First-principles data

Q: What does HSE06 on r2SCAN geometries give for a Zn atom (bonded to 4 O at 1.88 to 2.04 Å) in non-crystalline InGaZnO₄ formed by cooling at 270 kelvin per picosecond (non-defective cell, melt-quench realization 8) (remark: such values missed their lab check; a learned potential made the glass)?
A: The quadrupole coupling C_Q of ⁶⁷Zn is -17.0 MHz.